First-principles data

formula & symmetry & case & theory & remark & result & experimental value \\
\hline
HgRbCs$_2$F$_5$ & Amm2 & - & DFT (r2SCAN) & - & density 5.17 g/cc; cohesive energy 3.26 eV/atom & - \\
Sc$_4$Sb$_2$O & I4/mmm & - & DFT (r2SCAN) & - & theoretical bandgap energy 0.00 eV & - \\
FeGe2Se5 & C2221 & - & DFT (r2SCAN) & - & formation energy per atom -0.31 eV/atom & - \\
Fe$_3$RbO$_6$ & P6$_3$/m & - & r²SCAN+U & - & mean atomic volume 15.1 Å³/atom & - \\
NaSm(CO3)2 & Pmc21 & - & PBE0 & - & formation energy per atom -2.21 eV/atom & - \\
Hf6OsSb2 & P-62m & - & DFT (r2SCAN) & - & theoretical bandgap energy 0.00 eV & - \\
AlNbSe4I4 & P-1 & - & r²SCAN+rVV10 & - & magnetic moment 0.00 μB/atom & - \\
Pt$_5$PdUTh & P4/mmm & - & DFT (r2SCAN) & - & mean atomic volume 18.3 Å³/atom & - \\
Cr$_2$RbCl$_5$ & Cmmm & - & r²SCAN+U+rVV10 & - & mean atomic volume 25.5 Å³/atom & - \\
YCoSn & Pnma & - & DFT (r2SCAN) & - & magnetic moment 0.00 μB/atom & - \\
ordered RbIn$_{0.5}$Ga$_{0.5}$H$_2$ & C2/m & - & DFT (r2SCAN) & - & density 3.40 g/cc; decomposition energy ΔE$_d$ (compound minus competing phases) 7 meV per atom; cohesive energy 2.28 eV/atom & - \\
ZnSeO$_3$·H$_2$O & Cc & - & r²SCAN+rVV10 & - & magnetic moment 0.00 μB/atom & - \\
TaBiK$_2$O$_6$ & P4/mbm & - & DFT (r2SCAN) & - & magnetic moment 0.00 μB/atom & - \\
ZnPt$_3$Sc$_2$ & P4/mmm & - & DFT (r2SCAN) & - & density 12.44 g/cc; decomposition energy ΔE$_d$ (compound minus competing phases) 20 meV per atom; cohesive energy 5.55 eV/atom; total density of states (TDOS) at E$_F$ 0.34 per eV per atom & - \\
NiAcO3 & Pm-3m & - & DFT (r2SCAN) & - & maximum magnetic moment on an individual atom 1.04 μB; spontaneous magnetization 0.20 T; unsigned degree of spin polarisation at E$_F$ 100 % & - \\
BaB$_2$O$_2$F$_4$ & C2 & - & DFT (PBE) & - & theoretical bandgap energy 5.68 eV & - \\
EuCa$_3$N$_2$I$_2$ & Pm & - & r²SCAN+U, with Eu²⁺ and U = 5 eV & - & E$_g$ (r2SCAN+U, 4f electrons included) 1.71 eV & - \\
MoB & Pnma & - & DFT (r2SCAN) & - & density 8.58 g/cc; decomposition energy ΔE$_d$ (compound minus competing phases) 42 meV per atom; cohesive energy 6.39 eV/atom; total density of states (TDOS) at E$_F$ 0.52 per eV per atom & MoB (phase not stated): density = 8.65 g/cm³ (293 K) \\
potassium hydrogen selenite & P$\bar{1}$ & - & hybrid DFT (HSE06) & - & theoretical E$_g$ (direct) 5.11 eV & - \\
BeLi$_2$O$_2$ & Fdd2 & - & DFT (r2SCAN) & - & mean atomic volume 7.3 Å³/atom & - \\
NpUO$_6$ & Fm$\bar{3}$m & - & DFT (r2SCAN) & the magnetic order is undecided & maximum magnetic moment on an individual atom 1.02 μB; spontaneous magnetization 0.08 T; ferromagnetic stabilization energy relative to the lowest competing magnetic order 0.0 meV per magnetic atom & - \\
B2 PtAl & Pm-3m & - & DFT (PBE) & - & mean atomic volume 14.8 Å³/atom & - \\
BaBiO2I & Cmcm & gap: HSE06, wavelength: 589, thickness: 500 & r²SCAN+rVV10 & - & theoretical Kane energy parameter of the lowest vertical band-to-band transition 0.02 eV & - \\
GaNiCrV & F$\bar{4}$3m & - & DFT (r2SCAN) & - & theoretical bandgap energy 0.00 eV & - \\